DFT results

Crystal & Symmetry & System & Method & Result \\
\hline
strontium hafnium sulfide Sr2HfS4 & No. 139 & on the lattice of Ba2HfS4 & PBE0 & calculated lowest direct band-gap energy E_dir 2.481 eV \\
F3 Na3 O3 Te1 & No. 146 & - & HSE12s+SOC & calculated lowest direct band-gap energy E_dir 4.961 eV \\
ordered PtSe0.5S0.5 & No. 69 & -0.75% uniaxial strain along [100] & DD-r2SCANH & calculated lowest direct band-gap energy E_dir 1.008 eV \\
rhombohedral potassium niobium oxide & - & -1% biaxial strain in the (0001) plane & r2SCANh & calculated lowest direct band-gap energy E_dir 4.355 eV \\
Br1 Te1 Tl3 & No. 12 & on the lattice of Tl3TeCl & PBEsol0 & calculated lowest direct band-gap energy E_dir 1.591 eV \\
scandium indium gallium nitride Sc2InGaN4 & No. 6 & on the lattice of Sc2InAlN4 & hybrid DFT (HSE06) & calculated lowest direct band-gap energy E_dir 2.880 eV \\
stannite-type silver zinc tin sulfide & - & +0.5% biaxial strain in the (001) plane & BEEF-vdW & calculated lowest direct band-gap energy E_dir 0.333 eV \\
ordered ZnS0.75Te0.25 & No. 160 & -4.5% uniaxial strain along [0001], other dimensions held & hybrid DFT (HSE06) & calculated lowest direct band-gap energy E_dir 1.437 eV; E_strain 18.20 meV/atom; uniaxial normal stress (compression negative) -5.974 GPa \\